Computed values

Task: estimate the GW (G₀W₀@HSE06) result for O₈PtSSe (space group Cm, monoclinic).
Answer: calculated band gap 5.13 eV

Task: estimate the HISS+SOC result for PtSSe₃Zr (space group P3m1, trigonal) (+2.25% (0001) biaxial strain).
Answer: calculated band gap 0.77 eV

Q: What does DFT (r2SCAN) give for C₂SbTeTi₄ (space group P6̄m2, hexagonal)?
A: The calculated band gap is 0.00 eV.

Q: What does r2SCAN+SOC give for ordered Hf₀.₅Zr₁.₅Pd (space group P4mm, tetragonal) (at p = 2 GPa)?
A: The calculated band gap is 0.00 eV.

Q: What does N12-SX give for BaMgSe₂ (space group P4/mmm, tetragonal)?
A: The calculated band gap is 1.16 eV.

Task: estimate the SCAN result for Rb2HfBr4I2 (space group C2/m) (+1.2% uniaxial strain along [010]).
Answer: calculated band gap 3.12 eV

Task: estimate the HISS result for AsBaPRh₂ (space group I4mm, tetragonal).
Answer: calculated band gap 0.00 eV

Task: estimate the BEEF-vdW result for Cu₂GeTe₄Zn (space group I4̄2m, tetragonal).
Answer: calculated band gap 0.00 eV

Q: What does DFT (r2SCAN) give for Ba₄Ge₃HfO₁₂ (space group P4/mmm, tetragonal)?
A: The calculated band gap is 2.17 eV.

Task: estimate the vdW-DF-cx result for SrZn5 (space group P6/mmm).
Answer: calculated band gap 0.00 eV

Q: What does HISS+SOC give for Al₆LuY (space group P6̄m2, hexagonal)?
A: The calculated band gap is 0.00 eV.

Task: estimate the DFT (r2SCAN) result for Al₂RhRu₃Ti₂ (space group P4/mmm, tetragonal).
Answer: calculated band gap 0.00 eV

Task: estimate the MS-PBEl result for ordered Ge₀.₈₇₅Si₀.₁₂₅ (space group Cm, monoclinic) (+2.25% [100]/[010] shear strain).
Answer: calculated band gap 0.42 eV

Task: estimate the HISS result for MgSe₃Te₂Zn₄ (space group R3m, rhombohedral).
Answer: calculated band gap 1.96 eV

Task: estimate the DFT (LDA) result for Cs2LiYBr6 (space group Fm-3m).
Answer: calculated band gap 3.83 eV
In experiments on it, the band gap is 5.7 eV.

Task: estimate the hybrid DFT (HSE06) result for MgNZr₃ (space group Pmmm, orthorhombic) (-1.2% uniaxial strain parallel to [100]).
Answer: calculated band gap 0.00 eV